CoNi3Pt2 in P4/mmm, No. 123 by r2SCAN meta-GGA => shear modulus 88 GPa, Young's modulus 234 GPa
Rb5K4Pt2C4I5 in C2 by r2SCAN+rVV10 => shear modulus 10 GPa, Young's modulus 26 GPa
NaSrVO4 in Cmcm, No. 63 by r2SCAN meta-GGA => shear modulus 24 GPa, Young's modulus 63 GPa
Ca2VWO6 in P21/c by r2SCAN+U => shear modulus 92 GPa, Young's modulus 234 GPa
Pd3Tl in P6_3/mmc, No. 194 by r2SCAN meta-GGA => shear modulus 36 GPa, Young's modulus 100 GPa
MgFe2Ni3Sb3 in P63mc by r2SCAN meta-GGA => shear modulus 28 GPa, Young's modulus 75 GPa
CdGeN2 (cadmium germanium nitride) in P4_12_12, No. 92 by r2SCAN+rVV10 => shear modulus 64 GPa, Young's modulus 170 GPa
L12 ZrRh3 by r2SCAN meta-GGA => shear modulus 121 GPa, Young's modulus 308 GPa
SmPt3Al9 in R32 by DFT (PBEsol) => shear modulus 78 GPa, Young's modulus 193 GPa
HoCr2O5 in P-1, No. 2 by r2SCAN+U => shear modulus 79 GPa, Young's modulus 204 GPa
Lu2BeO4 in Fd-3m, No. 227 by r2SCAN meta-GGA => shear modulus 80 GPa, Young's modulus 203 GPa
SrMnO2 in Cmc2_1, No. 36 by r2SCAN meta-GGA => shear modulus 41 GPa, Young's modulus 107 GPa
SrCa2CuFe2O7 in P4/mmm, No. 123 by r2SCAN+U => shear modulus 60 GPa, Young's modulus 157 GPa
Sr2MnO3 in Pnma, No. 62 by r2SCAN meta-GGA => shear modulus 46 GPa, Young's modulus 118 GPa
Ti6AlC4 in Cmcm by r2SCAN meta-GGA => shear modulus 137 GPa, Young's modulus 332 GPa
δ-FeAl3Si2 in Pbcn, No. 60 by r2SCAN meta-GGA => shear modulus 90 GPa, Young's modulus 217 GPa